First-principles data

compound & space group & theory & result \\
\hline
LaNaNbO₆Sc & C2/m, no. 12 & DFT (r2SCAN) & number of electrons in occupied 5d states per La atom 1.1; centroid of the occupied La 5d PDOS (E_VBM = 0) -2.36 eV; number of electrons in occupied 4f states per La atom 0.2; centroid of the occupied La 4f PDOS (E_VBM = 0) -1.33 eV; number of electrons in occupied 3d states per Sc atom 1.2; centroid of the occupied Sc 3d PDOS (E_VBM = 0) -2.52 eV \\
Sr5(PO4)3Br & P63/m & DFT (r2SCAN) & number of electrons in occupied 3p states per P atom 1.0; centroid of the occupied P 3p PDOS (E_VBM = 0) -4.64 eV; number of electrons in occupied 2p states per O atom 5.1; centroid of the occupied O 2p PDOS (E_VBM = 0) -2.33 eV; number of electrons in occupied 4p states per Br atom 5.7; centroid of the occupied Br 4p PDOS (E_VBM = 0) -1.44 eV \\
CaCrOTe₂ & C2/m, no. 12 & DFT (r2SCAN) & number of electrons in occupied 5p states per Te atom 4.5; occupied Te 5p band center relative to the Fermi level -2.44 eV \\
ZrGe & Pnma & DFT (r2SCAN) & number of electrons in occupied 4d states per Zr atom 3.2; occupied Zr 4d band center relative to the Fermi level -2.37 eV; number of electrons in occupied 4s states per Ge atom 1.3; occupied Ge 4s band center relative to the Fermi level -9.50 eV; number of electrons in occupied 4p states per Ge atom 2.9; occupied Ge 4p band center relative to the Fermi level -3.59 eV \\
CH₈BLiN₂O & C2/c, no. 15 & r2SCAN+rVV10 & number of electrons in occupied 2p states per B atom 2.9; centroid of the occupied B 2p PDOS (E_VBM = 0) -1.09 eV; number of electrons in occupied 2p states per C atom 1.6; centroid of the occupied C 2p PDOS (E_VBM = 0) -5.69 eV; number of electrons in occupied 2p states per O atom 4.8; centroid of the occupied O 2p PDOS (E_VBM = 0) -2.54 eV \\
B₂Co₃Lu & P6/mmm, no. 191 & DFT (r2SCAN) & number of electrons in occupied 5d states per Lu atom 2.3; occupied Lu 5d band center relative to the Fermi level -3.04 eV; number of electrons in occupied 4f states per Lu atom 14; occupied Lu 4f band center relative to the Fermi level -4.12 eV; number of electrons in occupied 3d states per Co atom 7.8; occupied Co 3d band center relative to the Fermi level -2.15 eV \\
Bi₅K₃O₂₄P₆ & C2/c, no. 15 & DFT (r2SCAN) & number of electrons in occupied 3p states per P atom 1.0; centroid of the occupied P 3p PDOS (E_VBM = 0) -4.95 eV; number of electrons in occupied 2p states per O atom 5.0; centroid of the occupied O 2p PDOS (E_VBM = 0) -2.77 eV \\
Cu₄Ge₂La₃Sn₂ & Immm, no. 71 & DFT (r2SCAN) & number of electrons in occupied 5d states per La atom 2.3; occupied La 5d band center relative to the Fermi level -2.36 eV; number of electrons in occupied 4f states per La atom 0.2; occupied La 4f band center relative to the Fermi level -1.64 eV; number of electrons in occupied 3d states per Cu atom 9.7; occupied Cu 3d band center relative to the Fermi level -2.90 eV \\
barium trisulfide (BaS₃) & P4̄2₁m, no. 113 & r2SCAN+rVV10 & number of electrons in occupied 5p states per Ba atom 6.0; centroid of the occupied Ba 5p PDOS (E_VBM = 0) -12.40 eV; number of electrons in occupied 3p states per S atom 4.6; centroid of the occupied S 3p PDOS (E_VBM = 0) -3.10 eV \\
ClIOPb₂ & Cmme, no. 67 & r2SCAN+rVV10 & number of electrons in occupied 5p states per I atom 5.4; centroid of the occupied I 5p PDOS (E_VBM = 0) -0.97 eV; number of electrons in occupied 3p states per Cl atom 5.4; centroid of the occupied Cl 3p PDOS (E_VBM = 0) -2.27 eV \\
Cu₅Ga₂Zn & I4/mmm, no. 139 & DFT (r2SCAN) & number of electrons in occupied 4p states per Ga atom 2.9; occupied Ga 4p band center relative to the Fermi level -4.17 eV \\
Au₁₂GeZn₆ & R3̄, no. 148 & DFT (r2SCAN) & number of electrons in occupied 4p states per Ge atom 3.0; occupied Ge 4p band center relative to the Fermi level -3.91 eV \\
PdSbSr & P6̄m2, no. 187 & r2SCAN+rVV10 & number of electrons in occupied 4d states per Pd atom 9.5; occupied Pd 4d band center relative to the Fermi level -2.77 eV; number of electrons in occupied 5s states per Sb atom 1.7; occupied Sb 5s band center relative to the Fermi level -9.34 eV; number of electrons in occupied 5p states per Sb atom 4.1; occupied Sb 5p band center relative to the Fermi level -2.35 eV \\
B₃Li₆O₉Yb & P2₁/c, no. 14 & DFT (r2SCAN) & number of electrons in occupied 5d states per Yb atom 1.1; centroid of the occupied Yb 5d PDOS (E_VBM = 0) -3.50 eV; number of electrons in occupied 4f states per Yb atom 13.1; centroid of the occupied Yb 4f PDOS (E_VBM = 0) -1.21 eV; number of electrons in occupied 2p states per B atom 1.1; centroid of the occupied B 2p PDOS (E_VBM = 0) -4.43 eV \\
Nb₄PTe₄ & Pbam, no. 55 & r2SCAN+rVV10 & number of electrons in occupied 4d states per Nb atom 4.3; occupied Nb 4d band center relative to the Fermi level -2.99 eV; number of electrons in occupied 3p states per P atom 3.2; occupied P 3p band center relative to the Fermi level -6.21 eV; number of electrons in occupied 5s states per Te atom 1.8; occupied Te 5s band center relative to the Fermi level -11.53 eV \\
Cs2InNpBr6 & Pmmn & r2SCAN+U & number of electrons in occupied 5f states per Np atom 4.2; centroid of the occupied Np 5f PDOS (E_VBM = 0) -0.59 eV; number of electrons in occupied 4p states per Br atom 5.5; centroid of the occupied Br 4p PDOS (E_VBM = 0) -2.72 eV \\
C₂₂H₃₄MnN₆O₁₂ & P1̄, no. 2 & r2SCAN+rVV10 & number of electrons in occupied 2p states per C atom 2.5; centroid of the occupied C 2p PDOS (E_VBM = 0) -6.82 eV; number of electrons in occupied 2p states per O atom 4.9; centroid of the occupied O 2p PDOS (E_VBM = 0) -5.53 eV \\
Ga₃PtSc₄ & Pmm2, no. 25 & DFT (r2SCAN) & number of electrons in occupied 4p states per Ga atom 2.6; occupied Ga 4p band center relative to the Fermi level -2.42 eV \\
LaSi₃Ti & P6₃/mmc, no. 194 & DFT (r2SCAN) & number of electrons in occupied 3p states per Si atom 2.8; occupied Si 3p band center relative to the Fermi level -3.09 eV \\
Rb2AgICl4 & C2/c & r2SCAN+rVV10 & number of electrons in occupied 3p states per Cl atom 5.6; centroid of the occupied Cl 3p PDOS (E_VBM = 0) -2.08 eV \\
PdSiU & Pnma, no. 62 & DFT (r2SCAN) & number of electrons in occupied 6d states per U atom 2.7; occupied U 6d band center relative to the Fermi level -2.90 eV; number of electrons in occupied 5f states per U atom 2.9; occupied U 5f band center relative to the Fermi level -0.64 eV; number of electrons in occupied 4d states per Pd atom 9.1; occupied Pd 4d band center relative to the Fermi level -3.91 eV \\
Y3CuAu2Cd2In & Amm2 & DFT (r2SCAN) & number of electrons in occupied 4d states per Y atom 2.2; occupied Y 4d band center relative to the Fermi level -2.26 eV; number of electrons in occupied 3d states per Cu atom 9.8; occupied Cu 3d band center relative to the Fermi level -3.09 eV; number of electrons in occupied 5d states per Au atom 9.6; occupied Au 5d band center relative to the Fermi level -5.15 eV \\
Pd3Pt3In2 & Pmmm & DFT (r2SCAN) & number of electrons in occupied 5p states per In atom 2.0; occupied In 5p band center relative to the Fermi level -4.14 eV \\
Co₄NiPt₂Rh₂ & C2/m, no. 12 & DFT (r2SCAN) & number of electrons in occupied 3d states per Co atom 7.6; occupied Co 3d band center relative to the Fermi level -2.97 eV; number of electrons in occupied 3d states per Ni atom 8.8; occupied Ni 3d band center relative to the Fermi level -2.12 eV; number of electrons in occupied 4d states per Rh atom 8.3; occupied Rh 4d band center relative to the Fermi level -3.06 eV \\